First-principles data

- Au4Ag3In3Sn2 (space group R3m): PBEsol atomic volume 22.3 Å³ per atom
- CaSrCsO₆Br (space group R3, rhombohedral): SevenNet-l3i5 (machine-learned potential) Voigt–Reuss–Hill shear modulus 23.80 GPa, aggregate Young's modulus Y (VRH) 62.77 GPa, elastic tensor component C11 99.63 GPa, elastic tensor component C12 49.75 GPa, elastic tensor component C13 36.43 GPa, elastic tensor component C33 80.66 GPa
- HfPd2Te3Se3 (space group P3m1): MACE-MPA-0 (machine-learned potential) elastic tensor component C11 74.56 GPa, elastic tensor component C12 24.10 GPa, elastic tensor component C13 10.28 GPa, elastic tensor component C33 17.42 GPa, elastic tensor component C44 -0.24 GPa
- Mo₂Ta₂ZrC₅ (space group C2/m, monoclinic): MVS DOS near E_F (about ±0.2 eV) 0.218 states/eV per atom
- Sn₄CuInNi₂ (space group P-3m1, trigonal): r2SCAN bulk modulus B_0 87 GPa
- RuFe2ZnC (space group P4/mmm), at 10 GPa: PBEsol DOS near E_F (about ±0.2 eV) 0.732 states/eV per atom, spin polarization P close to the Fermi level -20.69 %, largest atomic spin magnetic moment 1.725 μB, magneto-crystalline anisotropy energy per atom (positive values indicate an easy axis) 0.142 meV per atom, magnetocrystalline anisotropy energy density (positive for an easy axis) 2.108 MJ/m³, element-resolved orbital moment for the most magnetic element 0.048 μB
- TlAuS2 (space group Cmcm): TASK average electron effective mass 0.57 m_0
- Ge2Hg2S3Te (space group Cm): GAM (remark: doubtful: it includes the strain energy of another functional's geometry) E_form 0.12 eV atom⁻¹
- RuW₄MoTa₆ (space group Imm2, orthorhombic): MACE-MPA-0 (machine-learned potential) (remark: without LO-TO splitting) highest optical phonon frequency at Γ 211 1/cm
- FeCs₂H₄ (space group I4/mmm, tetragonal): OFR2 largest atomic spin magnetic moment 2.054 μB
- ZrHf₃O₈ (space group Amm2, orthorhombic), +3% biaxial strain in the (001) plane, other dimensions held: r2SCAN (remark: without LO-TO splitting) highest optical phonon frequency at Γ 649 1/cm
- SnGe₂SiSe₈ (space group P-4, tetragonal), -0.5% biaxial strain in the (100) plane: r2SCAN strain energy 0.278 meV per atom, direction-averaged in-plane stress σ_ip (positive for tension) -0.257 GPa